According to r²SCAN+rVV10, gamma'-molybdenum monocarbide has a shear modulus of 143 GPa and a Young's modulus of 377 GPa. At the r²SCAN+rVV10 level, GeAs2Se3 (space group No. 92) shows a shear modulus of 10 GPa and a Young's modulus of 27 GPa. According to r2SCAN, KBa3Ti2Nb2O12 (space group No. 115) has a shear modulus of 111 GPa and a Young's modulus of 275 GPa. According to r²SCAN+rVV10, TbOs4B4 (space group No. 86) has a shear modulus of 66 GPa and a Young's modulus of 184 GPa.